reduced-density amorphous InGaZnO₄ (ρ = 4.75 g cm⁻³), O atom (bonded to 2 Ga and 1 Zn at 1.83 to 1.94 Å), melt-quench model no. 7, without defects by DFT (r2SCAN) (remark: such values missed their lab check; a learned potential made the glass) → C_Q (e²qQ/h) of ¹⁷O 5.70 MHz, quadrupole asymmetry parameter η 0.13
isolated neutral S–Kr atom pair, lowest state found, referenced to the free atoms by scalar-relativistic Hartree-Fock (remark: not checked against measurements) → pair potential V(r) at r = 1.1 Å 81.24 eV, pair potential V(r) at r = 1.2 Å 53.95 eV, pair potential V(r) at r = 1.3 Å 35.72 eV, pair potential V(r) at r = 1.4 Å 23.71 eV, pair potential V(r) at r = 1.5 Å 15.87 eV, pair potential V(r) at r = 1.6 Å 10.79 eV
cyclo[C(CH₂CH₃)(SiI₃)CHCHCHCH] ring on Ni-terminated Ni₂Si(100), δ phase, axes ordered b < a < c by rev-vdW-DF2 (remark: this method missed its lab check on binding energies) → ΔG of adsorption at 200 °C and a pressure of 10 Pa, harmonic adsorbate model -0.47 eV, ΔG of adsorption at 300 °C and a pressure of 10 Pa, harmonic adsorbate model -0.14 eV, ΔG of adsorption at 400 °C and a pressure of 10 Pa, harmonic adsorbate model 0.19 eV
amorphous SiOCN with 11% H (modelled as Si40O40N18C10H14), one Xe atom, at one cell's bottleneck, in a ring of 11 Si, 2 C, 2 N and 7 O atoms, centred 2.32 Å from the nearest atom of the undisturbed glass, closest contact Xe to H 2.56 Å by r2SCAN+rVV10 (remark: not checked against measurements; the glass is a bond-switching model) → gas permeation barrier, taken as the maximum insertion energy along the easiest path through the glass with respect to the free gas 1.07 eV, activation energy for diffusion, from the most stable site to the top of the easiest path through the glass 1.47 eV, ZPVE contribution to the permeation energy barrier 0.01 eV
Ti(C₂H₅)Br₃ adsorbed on the Al-terminated (110) surface of γ-TiAl by RPBE//rev-vdW-DF2 (remark: the same calculation in rev-vdW-DF2 missed its lab check) → E_form using solid Ti and HBr, CH₄ and H₂ gases as references -2.92 eV
O-site F dopant in amorphous InGaZnO (In/Ga/Zn = 5/1/3), avg. over sites by HSE06 (relaxed in HSE06) (remark: a learned potential made the glass; not checked against measurements; some sites trap no further electrons; some of its traps are shallow in r2SCAN, and may ionise in a larger cell) → transition level (+1/-1) below Ec -0.95 eV
the reaction CH3C(O)CHC(O)CH2O* → CH3C(O)CHC(CH2)O* + O* on Cu(111) by harmonic transition-state theory on r2SCAN+rVV10//rev-vdW-DF2 (remark: the same calculation in rev-vdW-DF2 missed its lab check on barriers) → log10 of the forward rate constant in s⁻¹ at 200 °C 2.6, log10 of the forward rate constant in s⁻¹ at 300 °C 4.4, log10 of the forward rate constant in s⁻¹ at 400 °C 5.6, log10(k_rev/s⁻¹) at 300 °C, per site at unit coverages 3.4
amorphous GaZnO_x (Ga/Zn = 1/2), O atom (bonded to 1 Ga and 3 Zn; 3.69 Å from the defect) at interstitial H (charge +1; as a hydroxyl; nearest metals Zn at 2.5 Å, Zn at 2.5 Å, Zn at 2.7 Å, Zn at 2.9 Å and Zn at 3.2 Å) by DFT (r2SCAN) (remark: such values missed their lab check; a learned potential made the glass; includes a lasting rearrangement of the glass) → C_Q (e²qQ/h) of ¹⁷O -1.77 MHz, quadrupole asymmetry parameter η 0.72
Nb on the Ga site at the 180° domain boundary on the (213̄0) plane in wurtzite GaN, array of kinks spaced 2.5 cells apart on an IDB*, wall moves as the kinks move, defect of charge +2, wall area 87 Å²/defect by HSE06 on r2SCAN+rVV10 geometries (remark: not checked against measurements; uncorrected for its images' field, which can attract the wall) → barrier to the wall stepping through the defect in the more favorable direction 0.708 eV, energy barrier for the domain wall to step through the defect in the harder direction 0.711 eV, overall energy barrier for the domain wall to pass the defect, easier direction 1.336 eV, maximum cumulative energy rise as the domain wall passes the defect, harder direction 1.336 eV
an isolated pair of neutral Be and Ni atoms, lowest electronic state found, classical scattering by the repulsive part of the potential, by centre-of-mass energy by scalar-relativistic ωB97M-V (remark: not checked against measurements) → transport cross section at 100 eV 1.62 Å², transport cross section at 300 eV 0.889 Å², transport cross section at 1000 eV 0.375 Å², transport cross section at 3000 eV 0.150 Å²
Rh in Fm-3m, free-standing 1.1 nm thick (111) film, 5 atomic layers, with 8 Cl atoms/nm² adsorbed in an ordered layer on the top face, 300 K, current along [1-21] by RPBE on rescaled r2SCAN geometries (remark: not checked against measurements; the adsorbed atoms are so close that they probably repel and overlap) → width-normalized ballistic conductance at ΔEF = -0.2 eV 23.6 G₀/nm, width-normalized ballistic conductance at ΔEF = -0.1 eV 22.2 G₀/nm, width-normalized ballistic conductance at ΔEF = +0.1 eV 21.2 G₀/nm, width-normalized ballistic conductance at ΔEF = +0.2 eV 21.6 G₀/nm
single Mg adatom on bare α-quartz SiO2(0001), closed by siloxane bridges by DFT (PBEsol) (remark: the same calculation in r2SCAN+rVV10 missed its lab check on metal adatoms) → adsorption energy referenced to the isolated gas-phase atom (negative if bound) -0.031 eV
4H-silicon carbide, Ca_Si, 1×10²⁰ defects per cm³ on Si k sites of the 4H polytype, +1 charge state, 3 unpaired electrons each, excluding scattering by free carriers, orientationally averaged by r2SCAN + T-matrix and Boltzmann transport (remark: this method missed its lab check on dopants that give free carriers; the defect's scattering is probably a little low; leaves out scattering by the defect's spin or reorientation) → lattice thermal conductivity reduction at 300 K 64 %, increase in inverse thermal conductivity at 300 K 4.1 m K/kW
C adatom overlayer on Al/Ir-terminated IrAl(110), periodic surface cell of 1.02 square nanometres by RPBE//rev-vdW-DF2 (remark: not checked against measurements) → mean energy of formation per adsorbate from CH₄(g) and H₂(g) at 1.0 per nm² 2.75 eV, mean energy of formation per adsorbate from CH₄(g) and H₂(g) at 3.9 per nm² 3.03 eV, mean energy of formation per adsorbate from CH₄(g) and H₂(g) at 4.9 per nm² 3.17 eV, mean energy of formation per adsorbate from CH₄(g) and H₂(g) at 5.9 per nm² 3.22 eV
diamond cubic silicon, Fᵢ, defect charge -1, concentration 1e20 cm⁻³, carrier-phonon scattering not included by HSE06 (partly with r2SCAN force constants) + T-matrix and Boltzmann transport (remark: the same calculation in r2SCAN missed its lab check on dopants that give free carriers) → lattice thermal conductivity reduction at 300 K 36 %, increase in inverse thermal conductivity at 300 K 3.2 m K/kW
TS for the homogeneous vapor-phase exchange of ligands that converts MoCl₅ and BH₃ into MoHCl₄ and BH₂Cl, doublet path, step 2 of 2 by ωB97X-D3(BJ) → imaginary frequency ν‡ (absolute value) 144 cm^-1, Hirshfeld partial charge summed over the first reactant's atoms -0.04 e, summed atomic spin populations Σρ_spin of the reactant 1 fragment 1.02
a-InGaZnO (In:Ga:Zn = 2:1:1), In atom (bonded to 6 O; 2.92 Å from the defect) at interstitial H (charge -1; as a hydroxyl; nearest metals In at 2.5 Å, In at 2.7 Å, Zn at 2.8 Å, Zn at 2.8 Å and In at 2.9 Å) by HSE06 on r2SCAN geometries (remark: such values missed their lab check, which had only other elements; a learned potential made the glass; the structure isn't a minimum in HSE06; metals trap two of the electrons, and in HSE06 such forms are almost never as stable as charge +1; includes a lasting rearrangement of the glass; the sign means little, as η is near 1) → ¹¹⁵In nuclear quadrupole coupling constant (C_Q) 97 MHz
free-standing Janus MoSSe ML (2H) containing Se at one S site by rev-vdW-DF2 → equilibrium charge state at midgap 0.00 e
CNH dissociation into NH and atomic C on the Al-terminated (001) surface of θ-CuAl₂ by harmonic transition-state theory on r2SCAN+rVV10//rev-vdW-DF2 (remark: the same calculation in rev-vdW-DF2 missed its lab check on barriers) → log10 of the forward rate constant in s⁻¹ at 200 °C 2.6, log10 of the forward rate constant in s⁻¹ at 300 °C 4.4, log10 of the forward rate constant in s⁻¹ at 400 °C 5.8, log10(k_rev/s⁻¹) at 300 °C, per site at unit coverages -8.7
TiN(100) (clean surface), tetrakis(dimethylamido)hafnium adsorbed, 1.16 nm² periodic slab model by transition-state theory on r2SCAN+rVV10 (remark: not checked against measurements) → Arrhenius parameter Ea of molecular desorption at 250 °C 2.92 eV, log10 of the attempt frequency for molecular desorption in s⁻¹ at 250 °C 23.6, log10 k_des (k_des in s⁻¹) for desorption of the intact molecule at 150 °C -11.3, log10 k_des (k_des in s⁻¹) for desorption of the intact molecule at 250 °C -4.6, log10 k_des (k_des in s⁻¹) for desorption of the intact molecule at 350 °C -0.1, log10 k_des (k_des in s⁻¹) for desorption of the intact molecule at 450 °C 3.1
B-tantalum pentoxide, Sb_Ta by hybrid DFT (HSE06) (remark: a charge may not be stable; the carriers may be the host's own; the host's gap is unsure) → double donor level (+2/+1) above Ev 0.28 eV, double donor level (+2/+1) below Ec 4.48 eV
decomposition of adsorbed CHCHCCO to adsorbed CHCHC and adsorbed CO on the Ir(111) surface by r2SCAN+rVV10//rev-vdW-DF2 (remark: the same calculation in rev-vdW-DF2 missed its lab check) → Ea from the adsorbed reactant 0.20 eV
single Al adatom at a B-type step on Al(111) with 50% Sb in the edge row, at every other site by transition-state theory on PBEsol with r2SCAN+rVV10's prefactor (remark: the same calculation in r2SCAN+rVV10 missed its lab check on barriers; the added element's arrangement is assumed; only a scale, as the barrier is under 3 kT) → rate constant k(25 °C) per path for terrace hops 2.4e+11 s⁻¹, rate constant k(100 °C) per path for terrace hops 4.1e+11 s⁻¹, rate constant k(250 °C) per path for terrace hops 7.6e+11 s⁻¹, rate constant k(400 °C) per path for terrace hops 1.1e+12 s⁻¹
gas-phase reaction Si(tBu)(NMe2)3 → Si(NMe2)3 + tBu by PBE0-D3(BJ) → d(Si-C) to the leaving ligand in the reactant 1.918 Å, total Wiberg-Mayer bond order to the dissociating ligand 0.77, compliance-based force constant of the bond that breaks 239 N/m, Σq_Bader over the atoms of the leaving ligand, reactant state -0.70 e, ΔE_elec for dissociation into unrelaxed fragments 374 kJ mol⁻¹
(La, Mo) co-doped anatase TiO₂ (2 La_Ti + 1 Mo_Ti in 8 f.u.), lowest-energy configuration in the search, zero-stress geometry, symmetry P1, a ≤ b along the parent anatase axes, single-domain crystal at constant strain, 0 K by DFT (LDA) (remark: the same calculation in r2SCAN+rVV10 missed its lab check; the anatase cell is probably only metastable; the anatase cell is partly reconstructed) → average static dielectric constant 28.9, static relative permittivity along the a axis 38.2, static dielectric constant along b 31.8, total (ionic + electronic) dielectric constant in the c direction 16.7
WSi₂ (tungsten disilicide) in I4/mmm, free-standing (101) slab, 0.59 nm thick,, 6 atomic layers thick, terminated on each side by Si 0.99 Å above the next W plane before relaxation, current in the [010] direction at 300 K by DFT (r2SCAN) (remark: not checked against measurements) → width-normalized ballistic conductance at ΔEF = -0.2 eV 6.47 G₀/nm, width-normalized ballistic conductance at ΔEF = -0.1 eV 6.96 G₀/nm, width-normalized ballistic conductance at ΔEF = +0.1 eV 4.87 G₀/nm, width-normalized ballistic conductance at ΔEF = +0.2 eV 3.43 G₀/nm
CHCHCHC(a) → CHCHC(a) + CH(a) on oxygen-precovered ruthenium (0001) at 11.8 O nm⁻², periodic surface cell of 1.02 square nanometres by optB88-vdW//rev-vdW-DF2 (remark: the same calculation in rev-vdW-DF2 missed its lab check on clean surfaces' barriers; the layer rearranges into a higher form than its reference, and a lower one may exist) → activation energy of the reverse reaction from the separately adsorbed products 0.87 eV
a-InGaZnO (In:Ga:Zn = 4:2:3), Ga atom (bonded to 4 O at 1.81 to 1.87 Å), melt-quench model no. 6, without defects by HSE06 on r2SCAN geometries (remark: such values missed their lab check; a learned potential made the glass) → C_Q (e²qQ/h) of ⁷¹Ga 13.1 MHz
aniline adsorbed on hydroxylated anatase TiO2(001), with 4.7 terminal OH per nm², associative (non-dissociative) adsorption at 0.78 nm⁻² by r2SCAN+rVV10 (remark: the real surface's reconstruction is left out) → shortest N(adsorbate)-Ti(surface) bond length 2.30 Å, maximum adsorption-induced C–N bond length change 0.042 Å
single H₂S molecule on a free-standing h-BN monolayer with a pore formed by removing one six-membered ring and passivating each of the 6 edge atoms with one H by RPBE-D3(0) on r2SCAN+rVV10 geometries (remark: r2SCAN+rVV10 missed its lab check on the few such cases measured) → ΔE_ads in the physisorption well (negative when bound) -0.231 eV
gas-phase dissociative electron attachment e⁻ + 4-FC6H4NH2 → C6H4F (SMILES Fc1cc[c]cc1) + NH2⁻, parent molecule: 4-fluoroaniline by PBE0-D3(BJ)//ωB97X-D3(BJ) (remark: not checked against measurements) → 0 K thermochemical threshold energy 3.85 eV
ferroelectric LiTaO3 in R3c, Zn on Ta's site by hybrid DFT (HSE06) (remark: the host's gap is unsure) → triple donor level (+3/+2) above Ev 0.49 eV, triple donor level (+3/+2) below Ec 5.00 eV